Computed values

aqueous SiH(SiH3)2-GeH3 + OH⁻ reaction (Si–Ge cleavage, SiGe cluster model), 3 additional explicit water molecules, 1 M etchant, associative mechanism by LC-ωPBE-D3(BJ)/SMD//B3LYP-D4 (remark: this method missed its lab check; ωB97M-V's barriers for Ge and SiGe are far above those from measured etch rates) → Δ‡G at 25 °C (greatest increase from the reactants or any preceding local minimum) 79.4 kJ/mol, base-10 logarithm of the per-bond Eyring rate in s⁻¹ at 25 °C and an etchant concentration of 1 mol L⁻¹ -1.1
gallium monoarsenide (F-43m), under [100] uniaxial tensile stress by DFT-r2SCAN → lateral strain ε_lat normal to the plane containing the load axis and [010] at 30% longitudinal tensile strain -5.0 %, lateral strain ε_lat normal to the plane containing the load axis and [010] at 32.5% longitudinal tensile strain -5.5 %, lateral strain ε_lat normal to the plane containing the load axis and [010] at 35% longitudinal tensile strain -6.2 %
electron-impact ion-pair formation from gas-phase CFI2 giving CFI⁺ and I⁻ by B2GP-PLYP-D3(BJ)//ωB97X-D3(BJ) (remark: not checked against measurements) → 0 K thermochemical threshold energy 7.79 eV
amorphous InGaZnO4 of low density (4.75 g/cm³), In atom (bonded to 5 O at 2.10 to 2.14 Å), defect-free, quenched sample 2 by LAK on r2SCAN geometries (remark: such values missed their lab check, which had only other elements; a learned potential made the glass) → indium-115 quadrupolar coupling C_Q 168 MHz
the gas-phase dissociation SiF3I → SiF2I + F by r2SCAN-D4//ωB97X-D3(BJ) (remark: not checked against measurements) → BDE at 0 K 6.56 eV
2×1-reconstructed Si0.5Ge0.5(100) surface, one H per dimer atom, after 3.3 H per square nanometre are replaced by I, in-plane supercell area: 1.23 nm2 by r2SCAN+rVV10 (remark: one random arrangement of the alloy; this method missed its lab check on level shifts) → valence band maximum of the slab's upper half relative to vacuum -5.80 eV, lowest empty level of the top half of the slab, measured from vacuum -4.39 eV
polar orthorhombic (Pca21) Hf0.5Zr0.5O2 with Sb on 12.5% of the cation sites and compensating vacancies on 3.12% of the O sites, relaxed lattice parameters and positions (zero stress), one Hf14Zr14Sb4O62 SQS, no configurational averaging by r2SCAN+rVV10 → cell volume normalised by the number of cation sites 34.37 Å³, mean polar displacement of the anions from their fluorite sites 0.235 Å
an SnS-type monolayer of GeSe, relaxed from a polar start by PBEsol with spin-orbit coupling (remark: not checked against measurements) → computed band-gap energy 0.84 eV
Bi5HfLa3 (P63/mcm), r2SCAN-optimized geometry by r2SCAN + Boltzmann transport with a constant mean free path (remark: this method missed its lab check; without dispersion, so weakly bound layers or chains may lie too far apart; the bands' parts of the mean Hall coefficient nearly cancel, so unequal scattering could change even its sign; so anisotropic that a polycrystal's value can lie far from the mean) → ordinary Hall coefficient for B ∥ a and ωcτ ≪ 1 at 295 K (RH < 0 for electrons) 13.1 ×10⁻¹⁰ m³/C, RH (ordinary, B → 0, B ∥ c, T = 295 K, negative if electron-like) -26.0 ×10⁻¹⁰ m³/C, ordinary Hall coefficient R0 in the weak-field limit at 295 K, averaged over directions (negative for electron-like carriers) 0.066 ×10⁻¹⁰ m³/C
hydroxylated monoclinic ZrO2(-111), with 2.3 terminal OH, 2.3 bridging OH and 2.3 H2O per nm², band of the O-H stretch of OH bonded to Zr (3 modes per cell), 1.3 nm² cell by DFT-PBEsol (remark: not checked against measurements; rough, from few k-points) → total in-plane IR intensity per cell (both components added) 26 km/mol
Cu4MgY (F-43m), orientation-averaged, single crystal, diffuse surface scattering (p = 0) by r2SCAN + a Boltzmann size-effect model (remark: not checked against measurements; its bulk resistivity comes from a calculation that missed its lab check) → electrical resistivity as a 5 nm thin film at 295 K 26.3 μΩ cm, electrical resistivity as a 10 nm thin film at 295 K 19.9 μΩ cm, electrical resistivity as a 20 nm thin film at 295 K 16.5 μΩ cm, electrical resistivity as a 50 nm thin film at 295 K 14.5 μΩ cm
surface-bound NbF4 on silicon-terminated NbSi2(10-12) by detailed balance with unit sticking on RPBE//rev-vdW-DF2 (remark: the same calculation in rev-vdW-DF2 missed its lab check on binding energies; some starts fell apart, so it may be short-lived) → common logarithm of the desorption rate coefficient k_des in s⁻¹ at 200 °C 4.9, common logarithm of the desorption rate coefficient k_des in s⁻¹ at 300 °C 7.0, common logarithm of the desorption rate coefficient k_des in s⁻¹ at 400 °C 8.5
slab model of the tetragonal Hf0.5Zr0.5O2 (100) surface (P42/nmc, free-standing, 3 cation layers), bare slab with cations ordered in alternating Hf and Zr planes, Miller indices for a 3.6 × 3.6 × 5.2 Å cell by one-shot HSE06 on r2SCAN+rVV10 orbitals and geometries (remark: not checked against measurements; the film left that phase as it relaxed, and what it became depends on the search; the k-mesh can miss a band edge) → ionisation potential referenced to the higher of the two faces' vacuum levels 7.79 eV, ionization energy (IE) on the side with the lower vacuum energy 7.69 eV, higher-vacuum-level-side electron affinity 2.56 eV, E_vac − E_CBM on the side where the vacuum level is lower 2.46 eV, computed band-gap energy (counting any surface states) 5.23 eV
vacant O site near the boundary between non-crystalline Al2O3 and non-crystalline SiO2, distance to interface 1 = 5.9 Å, in a-SiO2, Si coordination number 2 by HISS (remark: one site in one model; not converged with the cell's size; the same calculation in HSE06 missed its lab check) → effective correlation energy U (negative for negative-U behavior), charge state +1 0.26 eV, effective correlation energy U (negative for negative-U behavior), charge state 0 3.02 eV, effective correlation energy U (negative for negative-U behavior), charge state -1 0.82 eV
sapphire (aluminum(III) oxide), Ge-vacancy pair (GeAl–VAl), charge 0, spin 1, about C1 symmetry, nucleus: Al with 6 O at 1.79 to 2.04 Å, 1.94 Å from the atom with the most spin, mean of 2 alike by DD-PBE0 on HSE06 geometries (remark: the ground state is unsure; the isotropic part lacks core polarization) → ²⁷Al isotropic hyperfine coupling constant -8.09 MHz, ²⁷Al dipolar hyperfine coupling b (A∥ = a_iso + 2b) 0.71 MHz
SiH adsorbed on Ru(0001) by rev-vdW-DF2 → adsorbate net charge from Bader charge analysis 0.44 e, work function change upon adsorption at one adsorbate per 1.02 nm² -0.11 eV, highest unscaled harmonic adsorbate frequency ω_max 2090 cm^-1
GaAl7N8 (Cm), interstitial C, an ordered alloy by G₀W₀@r2SCAN + r2SCAN relaxation energies (remark: a lower state may be missing; the host's gap may be too narrow; not converged with the cell's size; not checked against measurements) → (+2/+1) double donor level above the valence band 2.15 eV, (+1/0) donor level above the valence band 3.16 eV, (0/−1) acceptor level above the valence band 3.88 eV, (−1/−2) double acceptor level above the valence band 4.79 eV
bare Al(111) following fluorine adsorption, 14.5 × 10¹⁴ cm⁻² F added, removal of one surface atom as AlF3(g), in-plane supercell area: 0.83 nm2 by RPBE//r2SCAN+rVV10 (remark: not checked against measurements; a rebuilt layer, which a real surface needn't reach; an upper bound) → energy required for removal at the least strongly held site found, any ligands being taken from the surface 1.19 eV
SiCl3N(CH3)2* ⟶ SiCl2N(CH3)2* + Cl* at the Si-terminated (011) facet of PtSi (lattice constants b < a < c) by r2SCAN+rVV10//rev-vdW-DF2 (remark: not checked against measurements) → ΔEr (each adsorbed species calculated separately) -1.68 eV
added fluorine atom in amorphous Ta2N, mean of the per-cell values by r2SCAN on a learned potential's geometries (remark: a learned potential made the glass) → mean hop length along the easiest endless path 1.6 Å
MgCl2(10-14), reaction Mg* + 2 Cl* + HI(g) → Mg vacancy + MgClI(g) + HCl(g) at a top Mg atom (originally bonded to 5 Cl), in-plane supercell area: 1.56 nm2 by rev-vdW-DF2//r2SCAN+rVV10 (remark: r2SCAN+rVV10 missed its lab check on which materials etch) → overall ΔE per removed atom 3.02 eV
Si(100)-(2×1), with one OH and one H on each dimer, and every OH on the same side of the row, F atom (bonded to Si of the surface; accepting an H bond from O; one of 2 alike) of reacted XeF2 (split into Xe (with no bond to the surface) and 2 × F (on Si)), coverage 0.85 per nm² by PBEsol ΔSCF on r2SCAN+rVV10 geometries (remark: its lab check passed, but had no case like this; other products may be lower) → F 1s binding energy (referenced to the vacuum level of the adsorbate-free surface, calibrated to one measured line) 689.96 eV
Rh2Si(0 1 2) surface (Pnma), outer planes as cut: Si/Si/Rh/Rh at depths of 0.0/0.2/0.4/0.5 Å, axes: 5.5 × 3.9 × 7.4 Å by RPBE//rev-vdW-DF2 (remark: not checked against measurements) → work function Φ 4.64 eV
vacant O site near the boundary between non-crystalline HfO2 and non-crystalline InGa3Zn2O8, 6.3 Å into the amorphous InGa3Zn2O8 from interface 1, total charge +2, reaction: H in the O vacancy + H on a nearby anion → the vacancy + H2 by DFT-r2SCAN (remark: one path at one site in one model; the H2 is bound to the site; a doubtful saddle; the end was held apart, and is no minimum; no saddle lies above both ends; only H's modes are counted; not checked against measurements) → ZPE(TS) − ZPE(initial state), H isotope -0.115 eV, ΔZPE of the forward barrier for D -0.081 eV, zero-point correction to the reverse barrier with hydrogen 0.000 eV, ZPVE correction to the reverse reaction barrier with D 0.000 eV, ΔZPE of reaction for H -0.115 eV, ZPE(final state) − ZPE(initial state), D isotope -0.081 eV
hexagonal La2O3 (P-3m1), vacancy of La, net spin 0 μB at charge -1 and 1 μB at charge -2, in a metastable form at charge -2 by DFT-r2SCAN (remark: one charge is never the lowest (negative U); such values missed their lab check) → Franck–Condon shift dFC in charge state -2, from the geometry of charge state -1 3.31 eV
Cl atom loss from gaseous BCl2(PH3) to form BCl(PH3) by r2SCAN-D4//ωB97X-D3(BJ) (remark: not checked against measurements; a ground state's spin is unsure; a ligand is only loosely held, with no true bond) → BDE at 0 K 4.74 eV
pristine W(110), reaction Si(nPr)(OMe)3 → Si(nPr)(OMe)2* + OMe* (Si(nPr)(OMe)3 = trimethoxy(propyl)silane), 1.13 nm² periodic slab model by optB88-vdW//r2SCAN+rVV10 (remark: r2SCAN+rVV10 missed its lab check on barriers) → ΔE‡ relative to the separated reactants -1.91 eV
gas-phase dissociative electron attachment e⁻ + GeMe3F → GeMe3 + F⁻ by r2SCAN-D4//ωB97X-D3(BJ) (remark: not checked against measurements) → 0 K thermochemical threshold energy 2.41 eV
slab model of the tetragonal ZrO2 (101) surface (P42/nmc, free-standing, 6 cation layers), indexed on a 3.6 × 3.6 × 5.2 Å cell, bare, doped with 1 Ge for Zr per 45 Å² cell, dopants in the second cation layer by one-shot HSE06 on r2SCAN+rVV10 orbitals and geometries (remark: not checked against measurements) → energy of solution of germanium from rutile GeO2, forming monoclinic ZrO2 0.157 eV per Ge
reaction 2 Ru(C6H6)(chd)(g) + 9 SiH2Cl2(g) → Ru2Si3(s) + 4 C6H6(g) + 6 SiHCl3(g) + 8 H2(g), chd: 1,3-cyclohexadiene by RPBE//rev-vdW-DF2 (remark: this method missed its lab check, putting depositions too far uphill) → electronic energy of reaction -5.68 eV, ΔrG at 200 °C, pi = 1 bar for every gas -9.95 eV, ΔrG at 300 °C, pi = 1 bar for every gas -10.69 eV, ΔrG at 400 °C, pi = 1 bar for every gas -11.46 eV
SiH3(NiPr2) adsorbed on a bare CoSi2(111) slab with a Si-Co-Si surface trilayer, coverage 0.91 per nm², reacted: split into SiC6H16N (on Co and Si) and H (on Co and Si), 1 Si-H bond opened by vdW-DF2 (remark: not checked against measurements; other products may be lower) → reactive chemisorption energy, gas-phase reference (negative = exothermic) -0.61 eV
wz-AlN:Mg,Si with 16.7% Mg and 16.7% Si as percentages of all cation sites, (0001) film, in-plane biaxial strain 0%, a single quasi-random Al32Mg8Si8N48 configuration by r2SCAN+rVV10 → mean Bader charge on Al atoms 2.50 e, mean Bader charge on Mg atoms 1.69 e, mean Bader charge on Si atoms 3.15 e, mean Bader charge on N atoms -2.47 e